According to hybrid DFT (HSE06), rhombohedral erbium iron borate (R32, No. 155) (remark: 4f levels left out) has a calculated lowest direct bandgap of 3.80 eV.
According to r2SCAN+U, triclinic Fe₃CrV₂P₆O₂₄ (P1, No. 1) has an average Bader volume of Fe of 7.5 Å^3, an average Bader volume of Cr of 7.6 Å^3, an average Bader volume of V of 9.0 Å^3, an average Bader volume of P of 2.8 Å^3 and an average Bader volume of O of 14.8 Å^3.
At the DFT (r2SCAN) level, tetragonal Sn₂Zn₂La (I4/mmm, No. 139) shows a Sn 5s PDOS per atom integrated over occupied states of 1.5, a barycentre of the filled part of the Sn 5s band referenced to the Fermi energy of -7.95 eV, a Sn 5p PDOS per atom integrated over occupied states of 3.4 and a barycentre of the filled part of the Sn 5p band referenced to the Fermi energy of -3.14 eV.
At the DFT (r2SCAN) level, Au2PdAl (P4/mmm) shows an Au 5d PDOS per atom integrated over occupied states of 9.7, a barycentre of the filled part of the Au 5d band referenced to the Fermi energy of -5.25 eV, a Pd 4d PDOS per atom integrated over occupied states of 9.4, a barycentre of the filled part of the Pd 4d band referenced to the Fermi energy of -3.28 eV, an Al 3p PDOS per atom integrated over occupied states of 2.2 and a barycentre of the filled part of the Al 3p band referenced to the Fermi energy of -4.71 eV.